crystal & space group & system & theory & result \\
\hline
LuNiPb & P63mc & at 4 GPa & DFT (r2SCAN) & volume 19.7 Å³ per atom \\
CuPd$_{2}$Zr$_{3}$ & #65 & - & DFT (r2SCAN) & density of states within about 0.2 eV of the Fermi level 1.001 states/eV per atom \\